DFT results

GGA-PBEsol run on NbTaCN (space group R3m), neutral Nᵢ, 28-atom host supercell finished: largest host-atom relaxation distance = 0.238 Å
GGA-PBEsol run on Hf3CN2 (space group Immm), (010) surface, 4.6 Å film finished: near-Fermi-level density of states (DOS, window half-width ≈ 0.2 eV) = 0.344 states/eV per atom
DFT-LDA run on Sn3SiS8, neutral S vacancy (site 3 of 3) in a sheet, 24-atom cell (remark: doubtful) finished: E_vac − E_VBM = 5.97 eV
HSE06@PBE run on YGe₂NbO₈ (space group I-4), Si_Ge (site 1 of 2), 1 out of 4 finished: computed width of the largest electronic gap close to EF = 4.766 eV, computed energy gap between occupied and unoccupied states = 4.766 eV
GGA-PBEsol run on (101)-oriented Ta₂Be surface (space group I4/mcm), 5.6 Å thick finished: mean nearest-neighbour distance = 2.435 Å, distance between the top and bottom atomic planes of the slab = 4.150 Å, shortest nearest-neighbor distance = 2.348 Å
MACE-MPA-0 (machine-learned potential) run on InAlSe3 (space group R32) finished: volume per atom = 23.6 Å³ per atom
r²SCAN run on BiSbSeTe₂, Sn_Bi in a sheet, 1 out of 4 finished: WF = 4.93 eV
WC run on (11-20)-oriented HfSiC₂ surface (space group P3m1), 8.4 Å thick finished: E_vac − E_VBM = 3.86 eV
GGA-PBEsol run on (11-20)-oriented AlInSc₂N₄ surface (space group R-3m), 7.9 Å thick finished: surface energy σ = 2.38 J/m^2
GGA-PBE run on WO2 (space group R3m), sheet, 1 layer (remark: doubtful: it includes the strain energy of another functional's geometry) finished: formation energy = -1.95 eV/atom
HSE06@PBE run on Li2HfF6 (space group P-31m), (11-20) surface, 7.5 Å film finished: computed band-gap energy = 6.78 eV
GLLB-SC run on WMoS3Se (space group Cm), sheet, 1 layer finished: computed minimum direct band gap = 2.418 eV
DFT-LDA run on epsilon-Fe2N-type W₂C, neutral V_C (site 2 of 2), 27-atom host supercell finished: near-Fermi-level density of states (DOS, window half-width ≈ 0.4 eV) = 0.514 states/eV per atom
DFT-LDA run on (010)-oriented WCoP surface (space group Pnma), 3.8 Å thick (remark: doubtful: it includes the strain energy of another functional's geometry) finished: surface energy σ = 2.78 J/m^2
GGA-PBEsol run on GeSi2 (space group Imm2), neutral H interstitial, 30-atom cell finished: computed width of the largest electronic gap close to EF = 0.321 eV, computed energy gap between occupied and unoccupied states = 0.000 eV
HSE06@PBE run on (11-20)-oriented Zn₂PI surface (space group R3m), 4.0 Å thick finished: CBM depth below vacuum = 2.94 eV
PBEsol+D3(BJ) run on (11-20)-oriented AlBN₂ surface (space group P3m1), 8.6 Å thick finished: computed minimum direct band gap = 2.801 eV
r²SCAN run on (100)-oriented NiTaSi₂ surface (space group Pmn2₁), 4.1 Å thick finished: WF = 4.41 eV
r²SCAN run on NaC (space group Immm) finished: frequency of the highest optical mode at Γ in the computed cell = 1908 cm^-1
MACE-MPA-0+D3(BJ) (machine-learned potential) run on 4H-SnS2 (space group P63mc), Br substituting for S (site 1 of 2), 1 in 16 finished: substitution energy E_sub = -0.16 eV
r²SCAN run on GeSb2Se4, As substituting for Se (next to 3 Sb) in a sheet, under +2.4% of biaxial strain in its plane, 25% As finished: computed width of the largest electronic gap close to EF = 0.301 eV, computed energy gap between occupied and unoccupied states = 0.000 eV
PET-MAD-S 1.6 (machine-learned potential) run on NbTaHfC₃ (space group Imm2) finished: Hill shear modulus = 168.0 GPa, Hill-averaged Young's modulus = 413.9 GPa
PBEsol+D3 run on (11-20)-oriented ordered Mg₀.₇₅Zn₀.₂₅S surface (space group R-3m), 7.3 Å thick finished: computed band-gap energy = 1.75 eV
GGA-PBEsol run on (10-11)-oriented 3R-CaSi₂ surface (space group R-3m), 9.7 Å thick finished: mean nearest-neighbour distance = 2.578 Å, distance between the top and bottom atomic planes of the slab = 7.355 Å, shortest nearest-neighbor distance = 2.360 Å